First-principles data

| Crystal | Symmetry | Case | Method | Remark | Result |
|---|---|---|---|---|---|
| ordered AlSb0.75As0.25 | No. 215 | Cr_i, alloy with an ordered atomic arrangement | r2SCAN+rVV10 | a lower state may be missing | no. of unpaired electrons for defect charge +2 4; no. of unpaired electrons for defect charge +1 5; on-site magnetic moment of Cr in the +2 charge state, integrated over the PAW sphere 3.43 Bohr magnetons; on-site magnetic moment of Cr in the +1 charge state, integrated over the PAW sphere 3.70 Bohr magnetons |
| rhombohedral LaAlO3 | R-3c | vanadium (V, which isn't a vacancy) on Al's site | r2SCAN meta-GGA | - | no. of unpaired electrons for defect charge +2 0.0; no. of unpaired electrons for defect charge +1 1; no. of unpaired electrons for defect charge 0 2; no. of unpaired electrons for defect charge -1 3; on-site magnetic moment of V in the +1 charge state, integrated over the PAW sphere 0.93 Bohr magnetons; on-site magnetic moment of V in the 0 charge state, integrated over the PAW sphere 1.74 Bohr magnetons |
| zincite (ZnO) | - | P_O | r2SCAN meta-GGA | - | no. of unpaired electrons for defect charge +3 0.0 |
| zinc-blende CdTe | - | Sb_Te | r2SCAN+rVV10 | - | no. of unpaired electrons for defect charge 0 1; no. of unpaired electrons for defect charge -1 0.0 |